DFT results

* solid Ga(C5H6ClO2)3 (C5H6ClO2 has SMILES CC(=O)C(Cl)=C(C)[O-]), molecular solid in C2/c, primitive cell of 2 formula units, assumed to pack like the corresponding aluminum compound: PBE0-D4//rev-vdW-DF2 (remark: the same calculation in rev-vdW-DF2 missed its lab check on differences between like compounds) electronic energy change on sublimation (no vibrational terms) 136.4 kJ mol⁻¹, approximate solid-to-gas enthalpy change at 298 K (static energy change − 2RT) 131.4 kJ mol⁻¹, dispersion component (D4) of the static energy of sublimation 155.2 kJ mol⁻¹